Simulation summary

| Formula | Symmetry | Case | Functional | Frequency below which heat is carried (50%) [cm-1] | Frequency below which heat is carried (90%) [cm-1] |
|---|---|---|---|---|---|
| cubic TiMnNiAl | F-43m | T/K = 300 | DFT-r2SCAN | 152 | 257 |